DFT results

1. single Re atom on freestanding monolayer h-BN with one B vacancy: RPBE on r²SCAN+rVV10 geometries (remark: not checked against measurements; leaving the opening costs more) out-of-plane migration barrier through the layer from the landing site 1.31 eV
2. single Zn atom on free-standing graphene with an O-doped divacancy (4 rim C atoms replaced by O): rev-vdW-DF2 on r²SCAN+rVV10 geometries (remark: not checked against measurements) out-of-plane migration barrier through the layer from the landing site 3.21 eV
3. single Co atom on freestanding 1T-HfS2 monolayer with two S vacancies at nearest sites on opposite faces: RPBE on r²SCAN+rVV10 geometries (remark: not checked against measurements) out-of-plane migration barrier through the layer from the landing site 1.74 eV
4. single Bi atom on suspended 1H-MoS2 monolayer with three S-column vacancies surrounding a single ring: rev-vdW-DF2 on r²SCAN+rVV10 geometries (remark: not checked against measurements; leaving the opening costs more) out-of-plane migration barrier through the layer from the landing site 2.45 eV
5. one Pd atom on free-standing single-layer 1H-MoS2 with 2 S vacancies at nearest separation across the two faces, at +2% (tensile) biaxial strain: r²SCAN+rVV10 (remark: not checked against measurements) out-of-plane migration barrier through the layer from the landing site 2.49 eV
6. Ru single atom on freestanding graphene with a one-hexagon pore whose 6 edge atoms are singly passivated by H: HSE06+rVV10 on r²SCAN+rVV10 geometries (remark: not checked against measurements; a lower path may be missing; an electronic state is unsure; a trap on the path costs more to leave) out-of-plane migration barrier through the layer from the landing site 1.07 eV
7. isolated Mn atom on defective free-standing ML 1H-MoSe2 (one V_Se, upper Se sublayer): rev-vdW-DF2 on r²SCAN+rVV10 geometries (remark: not checked against measurements; assumes that the spin changes freely) activation energy for passing through the sheet from above, starting from the landing site 2.46 eV, Ea for penetration of the sheet from below, from the landing site 0.09 eV
8. one Sn atom on suspended single-layer 1H-MoS2 with two adjacent S2 double vacancies, each an empty column: RPBE on r²SCAN+rVV10 geometries (remark: not checked against measurements) out-of-plane migration barrier through the layer from the landing site 2.96 eV
9. one ruthenium atom on an unsupported, defect-free monolayer of 1H-WSe2: r²SCAN+rVV10 (remark: not checked against measurements; assumes that the spin changes freely) out-of-plane migration barrier through the layer from the landing site 1.59 eV
10. single Ca atom on freestanding 1H-WSe2 monolayer with an Se divacancy formed by removing the top and bottom Se atoms of one column: RPBE on r²SCAN+rVV10 geometries (remark: not checked against measurements) out-of-plane migration barrier through the layer from the landing site 4.74 eV
11. single W atom on freestanding 1T-SnS2 monolayer with two S vacancies at nearest sites on opposite faces: HSE06+rVV10 on r²SCAN+rVV10 geometries (remark: not checked against measurements; a trap on the path costs more to leave) out-of-plane migration barrier through the layer from the landing site 1.70 eV
12. one Mn atom on free-standing graphene with a single C vacancy, at 6% biaxial tension: r²SCAN+rVV10 (remark: not checked against measurements; leaving the opening costs more) out-of-plane migration barrier through the layer from the landing site 0.87 eV
13. isolated Ir atom on suspended defect-free graphene, strained 4% biaxially in tension: r²SCAN+rVV10 (remark: not checked against measurements) out-of-plane migration barrier through the layer from the landing site 4.76 eV
14. lone Cu atom on a substrate-free h-BN monolayer having a divacancy: r²SCAN+rVV10 (remark: not checked against measurements; the atom falls into the opening, which then holds it; leaving the opening costs more) out-of-plane migration barrier through the layer from the landing site 0.00 eV
15. one Br atom on free-standing pristine monolayer h-BN: rev-vdW-DF2 on r²SCAN+rVV10 geometries (remark: r2SCAN+rVV10 missed the one such barrier measured; bonds of the sheet break open; the atom probably desorbs more easily than it passes; partly strain, at r2SCAN+rVV10's lattice constant) sheet-crossing barrier Eb referenced to the landing site 10.02 eV
16. one Mn atom on free-standing monolayer 1T-ZrS2 with one S vacancy in the upper face: HSE06+rVV10 on r²SCAN+rVV10 geometries (remark: not checked against measurements) activation energy for passing through the sheet from above, starting from the landing site 1.94 eV, Ea for penetration of the sheet from below, from the landing site 2.01 eV
17. one rhodium atom on an unsupported, defect-free monolayer of 1H-MoTe2: rev-vdW-DF2 on r²SCAN+rVV10 geometries (remark: not checked against measurements; a trap on the path costs more to leave) out-of-plane migration barrier through the layer from the landing site 0.79 eV
18. Ag adatom on free-standing 1L 1H-WSe2 with one V_W point defect: RPBE on r²SCAN+rVV10 geometries (remark: not checked against measurements; leaving the opening costs more) activation energy for passing through the sheet from above, starting from the landing site 0.03 eV, Ea for penetration of the sheet from below, from the landing site 0.03 eV
19. Ti single atom on freestanding graphene with a one-hexagon pore whose 6 edge atoms are singly passivated by H: rev-vdW-DF2 on r²SCAN+rVV10 geometries (remark: not checked against measurements) out-of-plane migration barrier through the layer from the landing site 1.02 eV
20. one Na atom on unsupported monolayer h-BN with a four-atom pore (one B and its three neighbours missing): rev-vdW-DF2 on r²SCAN+rVV10 geometries (remark: not checked against measurements) out-of-plane migration barrier through the layer from the landing site 0.55 eV
21. single Ga atom on freestanding 1H-TaS2 monolayer with an S divacancy formed by removing the top and bottom S atoms of one column: RPBE on rev-vdW-DF2 geometries (remark: not checked against measurements) out-of-plane migration barrier through the layer from the landing site 1.55 eV
22. one Cu atom on free-standing pristine monolayer InSe: RPBE on r²SCAN+rVV10 geometries (remark: not checked against measurements; may not be converged; a trap on the path costs more to leave) out-of-plane migration barrier through the layer from the landing site 0.30 eV
23. V adatom on a free-standing graphene sheet with a C monovacancy edged by 3 N dopants, one on each rim site: HSE06+rVV10 on r²SCAN+rVV10 geometries (remark: not checked against measurements; leaving the opening costs more) out-of-plane migration barrier through the layer from the landing site 2.87 eV
24. Mo single atom on a free-standing 1H-MoSe2 monolayer with a single O-for-Se substitution in the top Se layer: RPBE on r²SCAN+rVV10 geometries (remark: not checked against measurements; a trap on the path costs more to leave; from below, a trap on the path costs more to leave; assumes that the spin changes freely) activation energy for passing through the sheet from above, starting from the landing site 0.63 eV, Ea for penetration of the sheet from below, from the landing site 0.27 eV
25. one Ta atom on suspended single-layer 1H-WSe2 with two adjacent Se2 double vacancies, each an empty column: r²SCAN+rVV10 (remark: not checked against measurements; leaving the opening costs more) out-of-plane migration barrier through the layer from the landing site 1.29 eV
26. one gold atom on an unsupported, defect-free monolayer of 1H-MoTe2: RPBE on r²SCAN+rVV10 geometries (remark: not checked against measurements) out-of-plane migration barrier through the layer from the landing site 2.45 eV
27. one In atom on free-standing monolayer 1H-MoS2 with a vacancy of one Mo and three of its S neighbours (cut from the upper face): r²SCAN+rVV10 (remark: not checked against measurements; leaving the opening costs more) activation energy for passing through the sheet from above, starting from the landing site 0.57 eV, Ea for penetration of the sheet from below, from the landing site 0.56 eV
28. single Ti atom on freestanding monolayer h-BN with one B vacancy: r²SCAN+rVV10 (remark: not checked against measurements; leaving the opening costs more) out-of-plane migration barrier through the layer from the landing site 1.28 eV
29. isolated Zr atom on defective free-standing ML 1H-TaS2 (one V_S, upper S sublayer): RPBE on rev-vdW-DF2 geometries (remark: not checked against measurements) activation energy for passing through the sheet from above, starting from the landing site 2.08 eV, Ea for penetration of the sheet from below, from the landing site 1.92 eV
30. single Mo atom on free-standing graphene with an N-doped divacancy (4 rim C atoms replaced by N): r²SCAN+rVV10 (remark: not checked against measurements; leaving the opening costs more) out-of-plane migration barrier through the layer from the landing site 0.34 eV
31. one In adatom on free-standing graphene with an isolated C vacancy at a biaxial tensile strain of 6%: RPBE on r²SCAN+rVV10 geometries (remark: not checked against measurements) out-of-plane migration barrier through the layer from the landing site 0.68 eV
32. single oxygen atom on a suspended graphene membrane with one carbon atom missing: r²SCAN+rVV10 (remark: r2SCAN+rVV10 missed the one such barrier measured; the top is no saddle, but the path's highest minimum; only between two bound sites, not for getting free; leaving the opening costs more) sheet-crossing barrier Eb referenced to the landing site 0.00 eV